Relaxed structures from a DFT study of interstitial V at the 30° Shockley partial in Si (Fd-3m)

They can include metastable forms and reference structures, such as a clean host or a free molecule. Learned potentials proposed many of the starting structures, and made any amorphous part.

The defect in the dipole's cell (Si576V, charge +1, net moment 2 μB), relaxed in r2SCAN:
577
Lattice="20.5541 -18.8822 0.9265 19.5229 18.8822 -0.7957 0 0 15.3992" pbc="T T T"
Si 11.992 9.03 -0.319
Si 27.561 9.834 -0.275
Si 16.5 5.888 -0.15
Si 25.377 6.672 -0.174
Si 25.36 9.021 -0.184
Si 14.232 9.809 -0.202
Si 14.259 12.177 -0.182
Si 16.55 3.532 -0.084
Si 23.228 3.529 -0.067
Si 23.169 5.881 -0.122
Si 18.725 6.667 -0.121
Si 18.706 9.024 -0.138
Si 20.929 9.806 -0.133
Si 20.939 12.163 -0.105
Si 23.158 12.949 -0.132
Si 16.501 12.952 -0.116
Si 23.193 15.306 -0.066
Si 21.019 2.739 -0.044
Si 16.56 15.312 -0.043
Si 18.802 16.106 -0.018
Si 12.379 -0.41 0.139
Si 18.913 -0.398 0.082
Si 14.551 0.39 0.067
Si 21.118 0.386 0.062
Si 12.422 -2.777 0.265
Si 25.757 -2.748 0.253
Si 28.088 -6.66 0.402
Si 10.289 -6.035 0.434
Si 10.285 -3.726 0.435
Si 30.329 -3.444 0.443
Si 30.324 -5.836 0.503
Si 8.047 -6.718 0.551
Si 5.876 -2.772 0.668
Si 32.6 -2.719 0.825
Si 5.951 -0.391 0.847
Si 3.787 0.41 0.94
Si 39.554 -0.409 1.066
Si 37.364 0.396 1.117
Si 4.065 2.764 1.162
Si 6.333 3.53 1.243
Si 32.827 -0.376 1.27
Si 6.377 5.895 1.318
Si 33.127 3.604 1.418
Si 33.138 5.936 1.486
Si 8.626 6.648 1.518
Si 28.668 6.742 1.542
Si 30.922 2.881 1.646
Si 28.686 9.078 1.624
Si 10.875 9.841 1.578
Si 9.186 -0.623 1.715
Si 10.949 2.695 1.679
Si 13.136 5.88 1.68
Si 26.489 5.889 1.745
Si 15.357 9.03 1.736
Si 13.173 3.517 1.762
Si 26.554 3.537 1.797
Si 19.842 5.88 1.813
Si 15.367 6.668 1.759
Si 22.06 6.664 1.804
Si 22.036 9.017 1.788
Si 17.589 9.809 1.784
Si 24.252 9.8 1.751
Si 24.253 12.149 1.775
Si 17.607 12.169 1.812
Si 19.836 12.953 1.829
Si 28.824 -0.38 1.939
Si 24.477 0.389 1.94
Si 17.679 2.744 1.863
Si 24.351 2.742 1.858
Si 19.896 3.526 1.87
Si 19.887 15.31 1.9
Si 22.112 16.107 1.883
Si 15.596 -0.399 2.042
Si 22.271 -0.402 1.978
Si 11.246 0.369 2.036
Si 17.802 0.391 2.004
Si 17.969 -16.117 2.092
Si 20.194 -15.32 2.077
Si 20.246 -12.963 2.146
Si 20.178 -3.535 2.113
Si 15.726 -2.753 2.127
Si 22.396 -2.754 2.118
Si 15.823 -12.155 2.202
Si 22.475 -12.177 2.166
Si 15.823 -9.807 2.227
Si 22.489 -9.818 2.195
Si 18.04 -9.024 2.191
Si 24.721 -9.04 2.243
Si 18.016 -6.672 2.178
Si 24.709 -6.678 2.222
Si 13.571 -5.903 2.24
Si 20.234 -5.89 2.169
Si 13.527 -3.55 2.191
Si 26.902 -3.527 2.219
Si 30.891 0.611 2.231
Si 11.391 -9.065 2.346
Si 26.941 -5.89 2.3
Si 9.169 -2.882 2.326
Si 29.127 -2.706 2.299
Si 29.201 -9.851 2.402
Si 11.377 -6.726 2.371
Si 31.45 -6.658 2.462
Si 6.939 -5.952 2.496
Si 6.96 -3.614 2.544
Si 33.7 -5.906 2.66
Si 33.745 -3.541 2.733
Si 7.256 0.366 2.696
Si 36.012 -2.773 2.815
Si 2.717 -0.406 2.859
Si 0.526 0.398 2.911
Si 36.291 -0.416 3.035
Si 34.125 0.386 3.125
Si 7.478 2.706 3.15
Si 34.203 2.772 3.296
Si 32.02 6.698 3.434
Si 9.748 3.433 3.536
Si 29.775 3.716 3.511
Si 9.753 5.825 3.477
Si 29.714 6.054 3.478
Si 11.992 9.03 3.532
Si 11.988 6.649 3.578
Si 14.231 9.814 3.649
Si 27.575 9.819 3.578
Si 14.317 2.737 3.728
Si 27.646 2.76 3.735
Si 16.493 5.884 3.7
Si 23.181 5.881 3.729
Si 18.72 6.665 3.728
Si 25.393 6.676 3.682
Si 18.705 9.023 3.711
Si 25.366 9.025 3.666
Si 20.929 9.808 3.716
Si 14.253 12.183 3.674
Si 20.944 12.165 3.742
Si 16.495 12.955 3.739
Si 23.166 12.952 3.715
Si 27.693 0.393 3.84
Si 21.024 2.74 3.803
Si 16.543 3.526 3.767
Si 23.233 3.527 3.779
Si 16.547 15.314 3.816
Si 23.215 15.309 3.779
Si 18.787 16.106 3.839
Si 18.955 -0.397 3.92
Si 25.519 -0.402 3.914
Si 14.439 0.387 3.948
Si 21.16 0.388 3.9
Si 21.277 -16.116 3.995
Si 16.89 -15.317 4.044
Si 23.519 -15.321 4.021
Si 19.056 -2.751 4.027
Si 12.226 -0.427 4.046
Si 16.935 -12.962 4.093
Si 23.577 -12.962 4.095
Si 19.151 -12.169 4.081
Si 19.149 -9.812 4.111
Si 21.373 -9.032 4.117
Si 21.351 -6.675 4.103
Si 16.901 -5.894 4.104
Si 23.577 -5.898 4.131
Si 16.847 -3.54 4.052
Si 23.524 -3.542 4.066
Si 12.416 -2.772 4.121
Si 25.744 -2.748 4.106
Si 25.819 -12.187 4.161
Si 25.844 -9.82 4.182
Si 14.707 -9.033 4.158
Si 14.689 -6.682 4.154
Si 12.499 -9.844 4.25
Si 28.084 -9.04 4.299
Si 28.092 -6.66 4.251
Si 10.243 -5.91 4.288
Si 30.331 -5.842 4.349
Si 10.225 -3.55 4.298
Si 30.343 -3.452 4.288
Si 8.044 -6.717 4.402
Si 5.917 -2.791 4.511
Si 6.132 -0.429 4.635
Si 32.629 -2.739 4.656
Si 3.924 0.392 4.744
Si 30.932 0.558 4.673
Si 33.001 -0.408 5.025
Si 39.493 -0.408 4.956
Si 37.299 0.394 5.022
Si 4.084 2.756 5.002
Si 6.347 3.52 5.076
Si 33.151 3.614 5.248
Si 6.386 5.888 5.159
Si 33.237 5.98 5.338
Si 30.925 2.769 5.408
V 30.913 5.169 5.43
Si 8.631 6.646 5.363
Si 10.874 9.842 5.429
Si 10.922 2.681 5.544
Si 13.126 5.869 5.533
Si 28.672 6.745 5.49
Si 28.694 9.076 5.493
Si 13.158 3.502 5.616
Si 26.528 3.541 5.649
Si 26.491 5.888 5.61
Si 15.36 6.661 5.609
Si 22.058 6.664 5.649
Si 15.355 9.024 5.584
Si 22.034 9.016 5.636
Si 17.588 9.805 5.632
Si 24.249 9.799 5.6
Si 24.248 12.147 5.629
Si 28.976 -0.361 5.696
Si 17.683 2.745 5.709
Si 24.334 2.741 5.716
Si 19.899 3.527 5.716
Si 19.842 5.881 5.659
Si 17.61 12.164 5.658
Si 19.84 12.952 5.675
Si 19.894 15.309 5.743
Si 22.122 16.107 5.723
Si 15.632 -0.399 5.846
Si 17.828 0.393 5.825
Si 24.442 0.388 5.837
Si 20.184 -15.319 5.935
Si 22.245 -0.403 5.857
Si 17.955 -16.119 5.956
Si 20.239 -12.962 6.003
Si 22.468 -12.173 6.02
Si 15.901 -12.125 6.048
Si 22.488 -9.814 6.047
Si 18.049 -9.017 6.042
Si 18.017 -6.666 6.032
Si 20.234 -5.888 6.022
Si 13.534 -3.552 6.039
Si 20.175 -3.535 5.965
Si 15.732 -2.753 5.969
Si 22.391 -2.755 5.972
Si 11.089 0.349 5.986
Si 15.827 -9.779 6.078
Si 24.722 -9.034 6.095
Si 24.715 -6.67 6.071
Si 13.578 -5.904 6.083
Si 26.95 -5.88 6.147
Si 26.916 -3.512 6.065
Si 29.154 -2.694 6.138
Si 11.388 -9.055 6.168
Si 11.379 -6.72 6.168
Si 29.202 -9.853 6.25
Si 31.445 -6.657 6.317
Si 9.143 -2.872 6.304
Si 6.934 -5.957 6.351
Si 6.942 -3.62 6.423
Si 33.691 -5.9 6.519
Si 33.731 -3.532 6.603
Si 7.091 0.395 6.65
Si 35.994 -2.768 6.676
Si 2.778 -0.405 6.655
Si 0.585 0.398 6.72
Si 36.154 -0.404 6.933
Si 9.141 -0.62 6.96
Si 33.945 0.417 7.047
Si 7.448 2.724 7.02
Si 34.15 2.776 7.174
Si 9.746 5.83 7.331
Si 32.054 6.749 7.291
Si 9.732 3.442 7.392
Si 29.849 3.476 7.408
Si 29.8 5.905 7.44
Si 11.984 6.649 7.428
Si 11.992 9.029 7.381
Si 27.563 9.825 7.426
Si 16.498 5.888 7.549
Si 25.371 6.672 7.529
Si 25.358 9.02 7.514
Si 14.232 9.809 7.497
Si 14.259 12.177 7.518
Si 27.846 0.421 7.639
Si 14.33 2.737 7.574
Si 27.641 2.767 7.564
Si 16.55 3.532 7.615
Si 23.22 3.529 7.633
Si 23.164 5.88 7.578
Si 18.724 6.667 7.578
Si 18.705 9.024 7.562
Si 20.929 9.807 7.566
Si 20.938 12.163 7.594
Si 23.157 12.95 7.568
Si 16.501 12.951 7.583
Si 23.193 15.306 7.633
Si 25.633 -0.397 7.735
Si 21.014 2.739 7.656
Si 16.56 15.31 7.657
Si 18.801 16.105 7.682
Si 21.29 -16.117 7.838
Si 12.38 -0.41 7.839
Si 18.913 -0.398 7.782
Si 14.552 0.39 7.767
Si 21.117 0.386 7.762
Si 16.856 -15.324 7.897
Si 23.531 -15.324 7.861
Si 23.583 -12.965 7.939
Si 19.139 -12.173 7.938
Si 16.841 -3.534 7.904
Si 23.531 -3.536 7.914
Si 19.049 -2.75 7.879
Si 16.918 -12.968 7.98
Si 25.825 -12.193 8.005
Si 19.147 -9.815 7.965
Si 25.846 -9.824 8.03
Si 14.713 -9.023 8.018
Si 21.372 -9.032 7.969
Si 14.685 -6.674 8.007
Si 21.355 -6.674 7.952
Si 16.896 -5.887 7.957
Si 23.582 -5.894 7.98
Si 12.423 -2.777 7.964
Si 25.758 -2.747 7.954
Si 12.494 -9.795 8.086
Si 28.084 -9.041 8.148
Si 28.088 -6.66 8.103
Si 10.288 -6.033 8.133
Si 10.284 -3.724 8.134
Si 30.329 -3.446 8.146
Si 8.048 -6.724 8.25
Si 30.323 -5.837 8.203
Si 5.877 -2.772 8.369
Si 32.6 -2.72 8.528
Si 5.952 -0.391 8.547
Si 3.787 0.409 8.639
Si 39.552 -0.409 8.765
Si 37.361 0.395 8.819
Si 4.065 2.764 8.861
Si 6.333 3.53 8.942
Si 32.82 -0.38 8.984
Si 6.377 5.894 9.018
Si 33.121 3.601 9.142
Si 33.135 5.934 9.192
Si 8.626 6.648 9.217
Si 28.674 6.731 9.344
Si 28.691 9.071 9.322
Si 10.876 9.84 9.278
Si 9.186 -0.624 9.415
Si 10.95 2.695 9.379
Si 30.922 2.868 9.376
Si 13.136 5.88 9.38
Si 26.484 5.889 9.442
Si 15.356 9.03 9.436
Si 24.251 9.8 9.45
Si 13.173 3.517 9.461
Si 26.538 3.54 9.498
Si 19.839 5.88 9.513
Si 15.366 6.668 9.458
Si 22.055 6.664 9.504
Si 22.036 9.017 9.487
Si 17.589 9.809 9.483
Si 24.253 12.149 9.474
Si 17.607 12.168 9.512
Si 19.836 12.953 9.528
Si 28.829 -0.378 9.646
Si 24.475 0.388 9.642
Si 17.677 2.744 9.564
Si 24.341 2.741 9.558
Si 19.894 3.526 9.57
Si 19.887 15.31 9.6
Si 22.112 16.107 9.582
Si 15.596 -0.399 9.741
Si 22.27 -0.402 9.678
Si 11.246 0.368 9.736
Si 17.801 0.392 9.704
Si 17.962 -16.119 9.794
Si 20.189 -15.32 9.775
Si 20.178 -3.535 9.812
Si 15.726 -2.752 9.828
Si 22.395 -2.754 9.818
Si 20.243 -12.964 9.852
Si 15.82 -12.154 9.908
Si 22.473 -12.178 9.867
Si 15.823 -9.805 9.931
Si 22.487 -9.819 9.896
Si 18.04 -9.024 9.892
Si 24.72 -9.04 9.943
Si 18.016 -6.671 9.879
Si 24.709 -6.678 9.922
Si 13.572 -5.901 9.942
Si 20.234 -5.89 9.869
Si 13.527 -3.549 9.891
Si 26.902 -3.527 9.92
Si 11.392 -9.059 10.05
Si 26.94 -5.891 10
Si 9.169 -2.883 10.026
Si 29.126 -2.706 10.001
Si 30.892 0.606 9.97
Si 29.201 -9.852 10.101
Si 11.377 -6.721 10.069
Si 31.45 -6.66 10.162
Si 6.941 -5.957 10.196
Si 6.961 -3.617 10.243
Si 33.7 -5.907 10.36
Si 33.746 -3.543 10.436
Si 7.256 0.366 10.396
Si 36.014 -2.776 10.516
Si 2.717 -0.407 10.557
Si 0.527 0.398 10.61
Si 36.292 -0.422 10.738
Si 34.128 0.378 10.83
Si 7.478 2.707 10.85
Si 34.207 2.757 11.014
Si 32.031 6.72 11.132
Si 9.748 3.433 11.235
Si 9.753 5.825 11.176
Si 11.992 9.03 11.232
Si 29.79 3.711 11.254
Si 29.797 6.017 11.252
Si 11.988 6.649 11.277
Si 14.231 9.813 11.349
Si 27.579 9.812 11.282
Si 14.317 2.737 11.428
Si 27.651 2.765 11.42
Si 16.493 5.884 11.4
Si 23.177 5.881 11.425
Si 18.719 6.665 11.429
Si 25.386 6.677 11.38
Si 18.705 9.023 11.411
Si 25.366 9.026 11.364
Si 20.929 9.808 11.415
Si 14.253 12.182 11.374
Si 20.944 12.165 11.442
Si 16.495 12.953 11.44
Si 23.166 12.951 11.415
Si 27.694 0.398 11.542
Si 21.023 2.741 11.504
Si 16.543 3.526 11.468
Si 23.23 3.527 11.481
Si 16.549 15.312 11.516
Si 23.215 15.309 11.478
Si 18.788 16.105 11.538
Si 18.955 -0.396 11.62
Si 25.522 -0.401 11.615
Si 14.438 0.387 11.648
Si 21.159 0.388 11.6
Si 21.276 -16.116 11.693
Si 16.887 -15.315 11.745
Si 23.518 -15.322 11.719
Si 19.057 -2.749 11.727
Si 12.226 -0.427 11.746
Si 16.919 -12.959 11.812
Si 23.577 -12.963 11.795
Si 19.139 -12.171 11.783
Si 19.147 -9.815 11.813
Si 21.371 -9.033 11.817
Si 21.351 -6.677 11.803
Si 16.905 -5.89 11.805
Si 23.576 -5.899 11.831
Si 16.849 -3.538 11.752
Si 23.524 -3.543 11.766
Si 12.415 -2.773 11.822
Si 25.744 -2.748 11.806
Si 25.819 -12.188 11.86
Si 12.513 -9.832 11.944
Si 25.844 -9.82 11.882
Si 14.716 -9.025 11.865
Si 14.694 -6.676 11.855
Si 28.084 -9.041 11.998
Si 28.092 -6.661 11.951
Si 10.245 -5.913 11.991
Si 30.33 -5.842 12.048
Si 10.225 -3.552 11.998
Si 30.344 -3.454 11.987
Si 8.046 -6.723 12.103
Si 5.917 -2.791 12.21
Si 6.132 -0.429 12.334
Si 32.629 -2.739 12.357
Si 3.924 0.391 12.443
Si 30.937 0.605 12.425
Si 32.988 -0.409 12.727
Si 39.495 -0.409 12.655
Si 37.303 0.395 12.72
Si 4.083 2.755 12.7
Si 6.346 3.52 12.775
Si 6.386 5.888 12.859
Si 33.135 3.612 12.953
Si 33.147 5.948 13.031
Si 30.937 2.859 13.079
Si 8.632 6.646 13.062
Si 10.875 9.842 13.129
Si 10.922 2.681 13.244
Si 13.126 5.869 13.233
Si 28.691 6.727 13.2
Si 28.69 9.063 13.201
Si 13.158 3.502 13.316
Si 26.54 3.545 13.344
Si 26.497 5.896 13.298
Si 15.36 6.66 13.309
Si 22.059 6.664 13.349
Si 15.355 9.024 13.284
Si 22.035 9.016 13.336
Si 17.589 9.804 13.333
Si 24.25 9.799 13.3
Si 24.249 12.147 13.329
Si 28.986 -0.362 13.393
Si 17.683 2.745 13.41
Si 24.342 2.743 13.414
Si 19.899 3.527 13.418
Si 19.843 5.881 13.359
Si 17.611 12.164 13.359
Si 19.84 12.951 13.375
Si 19.895 15.309 13.442
Si 22.123 16.107 13.422
Si 15.631 -0.4 13.546
Si 17.827 0.393 13.524
Si 24.441 0.39 13.535
Si 20.186 -15.319 13.634
Si 22.245 -0.403 13.557
Si 17.96 -16.118 13.653
Si 20.237 -12.961 13.702
Si 22.467 -12.173 13.719
Si 22.487 -9.814 13.746
Si 18.041 -9.023 13.743
Si 18.015 -6.671 13.732
Si 20.232 -5.89 13.721
Si 13.534 -3.554 13.74
Si 20.175 -3.536 13.665
Si 15.731 -2.753 13.669
Si 22.391 -2.755 13.671
Si 11.089 0.349 13.686
Si 15.831 -12.153 13.75
Si 15.826 -9.805 13.779
Si 24.721 -9.034 13.794
Si 24.715 -6.671 13.771
Si 13.577 -5.906 13.784
Si 26.949 -5.88 13.846
Si 26.917 -3.513 13.764
Si 29.153 -2.693 13.835
Si 29.202 -9.853 13.95
Si 11.389 -9.065 13.872
Si 11.38 -6.729 13.871
Si 31.446 -6.657 14.016
Si 6.934 -5.956 14.05
Si 9.143 -2.874 14.004
Si 6.942 -3.619 14.122
Si 33.692 -5.9 14.219
Si 33.733 -3.532 14.3
Si 7.09 0.394 14.349
Si 35.995 -2.768 14.375
Si 2.779 -0.406 14.355
Si 0.587 0.398 14.42
Si 36.161 -0.405 14.631
Si 9.141 -0.621 14.659
Si 33.955 0.416 14.735
Si 7.448 2.724 14.72
Si 34.17 2.777 14.855
Si 9.745 5.83 15.03
Si 32.037 6.721 14.977
Si 9.732 3.442 15.091
Si 29.85 3.542 15.079
Si 29.844 5.9 15.063
Si 11.983 6.65 15.128
Si 27.845 0.417 15.329
Si 14.33 2.737 15.274
Si 27.66 2.763 15.261
Si 25.633 -0.398 15.431
Si 21.292 -16.116 15.537
Si 16.868 -15.318 15.596
Si 23.531 -15.324 15.56
Si 23.584 -12.964 15.636
Si 19.134 -12.173 15.636
Si 16.841 -3.536 15.604
Si 23.531 -3.536 15.613
Si 19.049 -2.75 15.578
Si 16.912 -12.961 15.662
Si 25.826 -12.193 15.704
Si 19.147 -9.816 15.663
Si 25.846 -9.824 15.729
Si 14.71 -9.03 15.712
Si 21.371 -9.032 15.668
Si 14.684 -6.68 15.707
Si 21.355 -6.674 15.652
Si 16.894 -5.89 15.656
Si 23.582 -5.894 15.68
Si 12.498 -9.817 15.792
Si 28.084 -9.041 15.847
